crystal & space group & method & result & observed \\
\hline
Ag$_3$F$_{13}$Rb$_3$ & C2/m & r²SCAN & density 4.12 g/cm³; energy above competing phases 29 meV/atom; cohesive energy 2.98 eV/atom & - \\
Cs2CuMnF6 & I4/mmm & r²SCAN+rVV10 & density 5.23 g/cm³; energy above competing phases 32 meV/atom; cohesive energy 4.17 eV/atom & - \\
AgP$_2$Se$_6$Tm & P$\bar{3}$1c & r²SCAN+rVV10 & density 5.38 g/cm³; energy above competing phases -30 meV/atom & - \\
gadolinium fluorosulfide & P4/nmm & r²SCAN & density 6.86 g/cm³; energy above competing phases -38 meV/atom; cohesive energy 5.93 eV/atom & density 6.85 g/cm³ (tetragonal PbFCl type, X-ray density) \\
AlCrO$_3$ & R$\bar{3}$ & r²SCAN+U & density 4.63 g/cm³; energy above competing phases 12 meV/atom & - \\
Al$_2$As$_4$MgSi & Cmc2$_1$ & r²SCAN & density 3.64 g/cm³; energy above competing phases 38 meV/atom; cohesive energy 3.62 eV/atom & - \\
Na2NiS2 & Ibam & r²SCAN+rVV10 & density 2.88 g/cm³; energy above competing phases 43 meV/atom; cohesive energy 3.59 eV/atom & - \\
NiSb$_2$Zr$_6$ & P$\bar{6}$2m & GGA-PBE & density 7.31 g/cm³; energy above competing phases -46 meV/atom; cohesive energy 5.85 eV/atom; states at Fermi level 0.81 per eV per atom & - \\
Na2Ca3Sb4 & P-1 & r²SCAN+rVV10 & density 4.07 g/cm³; energy above competing phases 9 meV/atom; cohesive energy 3.13 eV/atom & - \\
BiCuS2 & P3m1 & r²SCAN & density 6.48 g/cm³; energy above competing phases 26 meV/atom; cohesive energy 3.36 eV/atom & BiCuS2 (emplectite, Pnma): density 6.38 g/cm³ \\
CmW$_4$C$_4$ & I4/m & r²SCAN & density 14.98 g/cm³; energy above competing phases 61 meV/atom; cohesive energy 7.49 eV/atom; states at Fermi level 0.46 per eV per atom & - \\
CoMnCrO4 & Imma & r²SCAN+U & density 5.29 g/cm³; energy above competing phases 75 meV/atom & - \\